| Crystal | System | Theory | Remark | Result |
|---|---|---|---|---|
| the reaction Al(Cp)* → Al* + (Cp)* on Al-terminated NiAl(100) | - | rev-vdW-DF2 | this method puts whole depositions too far uphill; an adsorbate's ring lies on the surface, and has nearly left its metal | ΔE_r (each adsorbed species calculated separately) -0.95 eV |
| HfSiO4 (amorphous) | reaction Hf-O + H2S → Hf-SH + H-O of one molecule with one Hf-O bond, bond selected as typical, Hf–O distance 2.06 Å, first shell of 6 O for the attacked Hf and 3 Hf for the leaving O, Hf–O–Hf angles involving the bond 111°, 115° | r²SCAN on r²SCAN+rVV10 geometries | the same calculation in r2SCAN+rVV10 missed its lab check on reaction energies; a learned potential made the glass; other bonds change too; the search is unsure in glasses with a metal; the attacked bond doesn't fully break | ΔE_rxn (vs. free molecule + empty glass, negative = favourable) 1.33 eV |
| reaction of adsorbed WCl6 with adsorbed BH2 to form adsorbed WCl5 and BH2Cl on W(110) | - | RPBE//rev-vdW-DF2 | this method puts whole depositions too far uphill | ΔE_r (each adsorbed species calculated separately) -2.48 eV |
| F-covered bixbyite In2O3(111) with 3.4 F atoms per nm² | ligand transfer F* + Zn(CH3)2 → CH3* + ZnF(CH3), which hands CH3 to a top In atom (originally bonded to 3 O and 3 F), simulation cell with a 1.78 nm² cross-section parallel to the surface | RPBE//r²SCAN+rVV10 | not checked against measurements | ΔE_rxn (separated reactants → separated products) 0.91 eV; reaction energy before product desorption, relative to the separated reactants 0.43 eV; E_des of the gaseous product 0.48 eV |
| decomposition step of surface-bound cyclic CCHCHCHCH to cyclic CCCHCHCH plus adsorbed H on Ir(100) | - | r²SCAN+rVV10//rev-vdW-DF2 | not checked against measurements | ΔE_r (each adsorbed species calculated separately) -0.18 eV |
| surface dissociation step C2H4(ad) → 2 CH2(ad) on HfN(100), Hf/N termination | - | RPBE//rev-vdW-DF2 | not checked against measurements | ΔE_r (each adsorbed species calculated separately) 0.85 eV |
| reaction MoH(Cp)* → Mo(Cp)* + H* on Si-terminated Mo5Si3(110) | - | r²SCAN+rVV10//rev-vdW-DF2 | this method puts whole depositions too far uphill | ΔE_r (each adsorbed species calculated separately) -0.11 eV |
| RuCl4 + AlCl2 → AlCl3 + RuCl3 reaction with all species adsorbed on Al/Ru-terminated RuAl(110) | - | RPBE//rev-vdW-DF2 | this method puts whole depositions too far uphill | ΔE_r (each adsorbed species calculated separately) 0.42 eV |
| otherwise clean Si(001)-2×1, with one Ge atom just under the site | reaction GeH3* → GeH2* + H* (decomposition of an adsorbed fragment; the group's H moves to a surface Si atom that is two bonds from its site) at the two atoms of one dimer (Si-GeH3 and Si-H), 2.36 nm² cell | HSE06-D3(BJ)//r²SCAN+rVV10 | not checked against measurements | reaction energy 0.50 eV; reaction energy to the product, at the best site found -1.02 eV |
| surface reaction CH3CH2I_ads → CH3CHI_ads + H_ads on Mo(110) with 3.6 × 10¹⁴ cm⁻² of preadsorbed PF3 | 1.12 nm² of surface per periodic cell | r²SCAN+rVV10//rev-vdW-DF2 | not checked against measurements | ΔE_r (each adsorbed species calculated separately) 1.54 eV |
| the reaction Si3H8* → SiH3SiH2* + SiH3* on Si-terminated Mo3Si(110) precovered with 3.7 N(CH3)2 per nm² | 1.35 nm² cell | optB88-vdW//rev-vdW-DF2 | not checked against measurements; the layer rearranges into a higher form than its reference, and a lower one may exist; an adsorbate has partly split; the search may have missed a lower arrangement of the layer | ΔE_r (each adsorbed species calculated separately) -0.65 eV |
| CH3OH(ads) → CH3(ads) + OH(ads) on EtCp-precovered Rh(211) (1.7 (EtCp) per nm²) | 1.78 nm² of surface per periodic cell | optB88-vdW//rev-vdW-DF2 | not checked against measurements | ΔE_r (each adsorbed species calculated separately) -0.86 eV |
| the reaction Al(C2H5)* + H* → Al* + C2H6* on Al/Cu-terminated θ-CuAl2(101) | - | RPBE//rev-vdW-DF2 | this method puts whole depositions too far uphill | ΔE_r (each adsorbed species calculated separately) -0.19 eV |
| Ge(111) with one H on each top Ge atom | etch step (*Ge)Si(OH)3 + H(g) → *Ge• + SiH(OH)3(g) (H• breaking the last Si-Ge back bond, from the Si side), simulation cell with a 1.25 nm² cross-section parallel to the surface | HSE06-D3(BJ)//r²SCAN+rVV10 with a CCSD(T) cluster correction | not checked against measurements | ΔE_rxn (separated reactants → separated products) -1.05 eV; reaction energy before product desorption, relative to the separated reactants -1.34 eV; E_des of the gaseous product 0.29 eV |
| bare Pt(111) | reaction SiHMe3 → SiMe3* + H* (dissociative adsorption), 1.07 nm² cell | RPBE//r²SCAN+rVV10 | not checked against measurements; its electronic state is in doubt | reaction energy ΔE, separated reactants → product -0.73 eV; reaction energy for the lowest-energy site found, from separated reactants to product -0.81 eV |
| Ga2O3(010) (β phase) with a hydroxylated surface of 5.8 terminal and 5.8 bridging OH per square nanometre | etch step *Ga + *OH + HF(g) + NH3(g) → *Ga-F + H2O(g) + NH3(g) (HF turning OH into H2O, with NH3 as the proton's relay), computational cell spanning 1.37 nm² in the surface plane | r²SCAN+rVV10 | not checked against measurements | ΔE (separated reactants → separated products) 0.09 eV; reaction energy from separated reactants to separated products at the most favorable site found -0.42 eV; energy of the adsorbed products relative to the separated reactants -2.22 eV |
| α-cristobalite SiO2(101) with 4.9 single Si-OH groups per nm² | etch step (*O)3Si(OH) + HF(g) + NH3(g) → (*O)2SiF(OH) + *OH + NH3(g) (HF breaking the Si-O back bond, with NH3 as the proton's relay), simulation cell with a 1.63 nm² cross-section parallel to the surface | rev-vdW-DF2//r²SCAN+rVV10 | not checked against measurements; the product is barely a minimum | reaction energy before product desorption, relative to the separated reactants -0.51 eV |
| elementary step CH3C(CH2)N* → CH2C(CH2)N* + H* on the Al/Cu-terminated η2-CuAl(001) surface, with cell axes ordered b < c < a | - | r²SCAN+rVV10//rev-vdW-DF2 | not checked against measurements | ΔE_r (each adsorbed species calculated separately) 0.16 eV |
| the reaction Ni(Cp)* → Ni(cyclo[CCHCHCHCH])* + H* on Al-terminated Ni2Al3(10-11) | - | optB88-vdW//rev-vdW-DF2 | this method puts whole depositions too far uphill | ΔE_r (each adsorbed species calculated separately) 0.21 eV |
| reaction Al(C2H5)(MeCp)* → Al(MeCp)* + C2H5* on Al-terminated D023-ZrAl3(110) | - | rev-vdW-DF2 | this method puts whole depositions too far uphill | ΔE_r (each adsorbed species calculated separately) -0.11 eV |
| dissociation step *Co(CH2CHCH2)(CO)3 → *Co(CO)3 + *CH2CHCH2 on the (110) facet of CoSi2 terminated by both Co and Si | - | r²SCAN+rVV10//rev-vdW-DF2 | this method puts whole depositions too far uphill; an adsorbed state has a lower form, perhaps behind a barrier | ΔE_r (each adsorbed species calculated separately) -3.02 eV |
| mono-H diamond(100)-(2×1), one H per dimer atom | etch step (*C)2(*CH)CH + Br(g) → (*C)2(*CH)C• + HBr(g) (Br• taking H), simulation cell with a 1.01 nm² cross-section parallel to the surface | rev-vdW-DF2//r²SCAN+rVV10 | not checked against measurements; without the halogen atom's spin-orbit coupling | ΔE_rxn (separated reactants → separated products) 0.63 eV |
| 4H-SiC(11-20) with all other surface sites terminated by H | reaction AlCl3(g) → AlCl2* + Cl* (dissociative adsorption; AlCl2 goes to the C atom and Cl to the Si atom) at two bonded surface atoms (bare Si and bare C), calculated in a cell of 1.07 square nanometers | HSE06-D3(BJ)//r²SCAN+rVV10 | not checked against measurements | product energy relative to the isolated reactants -3.32 eV |
| reaction Al(CH3)* → Al* + CH3* on Al/Rh-terminated RhAl(110) precovered with 5.9 P per nm² | 1.01 nm² of surface per periodic cell | rev-vdW-DF2 | this method puts whole depositions too far uphill; the surface itself rearranges | ΔE_r (each adsorbed species calculated separately) 0.11 eV |
| reaction SiF2CH3* → SiFCH3* + F* on Si-terminated ZrSi2(021) (axes c < a < b) | - | rev-vdW-DF2 | not checked against measurements | ΔE_r (each adsorbed species calculated separately) 0.10 eV |
| reaction MoCp2* + H* → Mo(Cp)* + CpH* on Si-terminated hexagonal MoSi2(10-11) | - | optB88-vdW//rev-vdW-DF2 | this method puts whole depositions too far uphill; the surface itself rearranges | ΔE_r (each adsorbed species calculated separately) -0.28 eV |
| NH2- and H-covered (10-10) face of AlN (one NH2 on each topmost aluminum, one H on each topmost nitrogen) | etch step *Al + *NH2 + HCl(g) → *Al-Cl + NH3(g) (HCl turning NH2 into NH3; once the site has reacted with 1 HCl), computational cell spanning 0.93 nm² in the surface plane | r²SCAN+rVV10 | not checked against measurements; other bonds change too | reaction energy from separated reactants to separated products at the most favorable site found -0.20 eV |
| clean a-HfO2 | etch step *HfBr + HBr(g) → *HfBr-Br + H (on 1 O) (HBr splitting its H-Br bond; once the site has reacted with 1 HBr), simulation cell with a 1.19 nm² cross-section parallel to the surface | r²SCAN+rVV10 | not checked against measurements; one patch of a glass that a learned potential made; the product is barely a minimum | ΔE_rxn (separated reactants → product) 0.04 eV |
| splitting of surface-bound CH3CN into surface-bound CH2CN and one hydrogen adatom on the nickel/silicon-terminated (010) face of NiSi (b the shortest axis, c the longest) | - | RPBE//rev-vdW-DF2 | not checked against measurements | ΔE_r (each adsorbed species calculated separately) 0.44 eV |
| adsorbate-free rutile-type SnO2(110) | ligand transfer O* + NbF5 → O-NbF4* + F*, which hands F to a top Sn atom (originally bonded to 5 O), simulation cell with a 1.29 nm² cross-section parallel to the surface | RPBE//r²SCAN+rVV10 | not checked against measurements; sensitive to the slab's thickness; the ligand ends on another atom | ΔE_rxn (separated reactants → product) -0.73 eV |
| SrTiO3 (amorphous) | reaction Sr-O + H2 → Sr-H + H-O of one molecule with one Sr-O bond, at a representative 2.48 Å Sr–O bond, with the attacked Sr coordinated by 6 O, and the leaving O by 1 Ti and 3 Sr at 99°, 110° and 149° to that bond | r²SCAN on r²SCAN+rVV10 geometries | the same calculation in r2SCAN+rVV10 missed its lab check on reaction energies; a learned potential made the glass; other bonds change too; the search is unsure in glasses with a metal; reducing the cations instead may be far more favourable; the attacked bond doesn't fully break | ΔE_rxn (vs. free molecule + empty glass, negative = favourable) 1.05 eV |
| β-Si3N4(0001) (NH2: 6.0/nm², NH: 6.0/nm²) | reaction N-H* + N-InMe2* → (N)2InMe* + CH4 (later ligand exchange; following N-H* + InMe3 → N-InMe2* + CH4; the grafted In is bonded to one N and two NH2 of the surface), calculated in a cell of 1.50 square nanometers | rev-vdW-DF2//r²SCAN+rVV10 | not checked against measurements | reaction energy to the separated products -0.30 eV; ΔE_r to the adsorbed state, before desorption -0.43 eV; gaseous product desorption energy 0.13 eV |